Simulation summary

At the r2SCAN's bands fitted to HSE06's (without spin-orbit coupling) level, NaScS2 (R-3m) (temperature: 300, bands: hse06, doping: 18) shows a HSE06 band gap of the band structure used (negative for band overlap) of 2.74 eV.